free-standing (111) slab of polar orthorhombic (Pca21) HfO2 with 5 cation layers, polar axis [001], H2O-covered surfaces (3 H2O/45 Å² each) by one-shot HSE06 on r²SCAN+rVV10 orbitals and geometries (remark: not checked against measurements; sensitive to the arrangement of H; the k-mesh can miss a band edge) → electron affinity from the bulk CBM at the positive polar surface 0.04 eV, bulk-referenced electron affinity (negative polarization face) 2.14 eV